Simulation summary

Within r2SCAN with semicore states, the 24 Zn atoms in low-density a-InGaZnO4 (ρ = 5.53 g/cm³) (defect-free quenched configuration #8) (remark: such values missed their lab check; a learned potential made the glass) is found to have a mean size of the quadrupole coupling C_Q of ⁶⁷Zn (over all) of 24.2 MHz, a mean size of the quadrupole coupling C_Q of ⁶⁷Zn (over the 20 bonded to 4 O) of 24.3 MHz and a mean size of the quadrupole coupling C_Q of ⁶⁷Zn (over the 3 bonded to 5 O) of 15.4 MHz.

interstitial O in amorphous In-Ga-Zn oxide (In:Ga:Zn = 3:2:1) (at a site where it rests at charge 0 as a peroxide ion, with O bonded to In at 2.35 Å, In at 2.38 Å, In at 2.44 Å, and O bonded to In at 2.13 Å, In at 2.17 Å, In at 2.43 Å) was studied in DD-PBE0 (remark: a learned potential made the glass; not checked against measurements, and a related check on crystals missed; a single hole may be bound too weakly; one site in one model), where its transition level below conduction band (0/-1) equals 1.41 eV, its transition level below conduction band (-1/-2) equals 1.43 eV, its transition level above valence band (0/-1) equals 1.83 eV and its transition level above valence band (-1/-2) equals 1.81 eV.

Within ωB97X-D3(BJ), gaseous GeMe3(OAc) (name: (acetato)trimethylgermane) is found to have a Ge-C distance (center to ligand) of 1.941 Å, a shortest Ge-O distance (center to ligand) of 1.850 Å, a longest Ge-O distance (center to ligand) of 2.893 Å, a smallest C-Ge-C angle of 112 degrees, a largest C-Ge-C angle of 115 degrees and a smallest C-Ge-O angle of 82 degrees.

Within transition-state theory on HSE06-D3(BJ)//r2SCAN+rVV10, the reaction O-H* + SiCl4 → O-SiCl3* + HCl on OH-terminated amorphous Al2O3 (7.2 OH nm⁻²) (surface cell area 1.11 nm², p = 10 Pa) (remark: r2SCAN+rVV10 missed its lab check on sticking probabilities; a higher saddle may lie on the way; one patch of a glass that a learned potential made; other bonds change too; the slab has a lower form) is found to have a log10 of the reverse rate constant in s⁻¹ (250 °C) of 3.1 and a log10 of the reaction probability per collision (250 °C) of 0.0.